| crystal | system | functional | remark | ⁷³Ge quadrupolar coupling constant [MHz] |
|---|---|---|---|---|
| tetragonal GeO2 | Ga_Ge defect, charge 0, spin 1/2, about Cs symmetry, nucleus: Ge with 6 O at 1.83 to 2.00 Å, 2.0 Å from the atom with the most spin | r2SCAN on HSE06 geometries | the sign means little, as η is near 1 | 14.5 |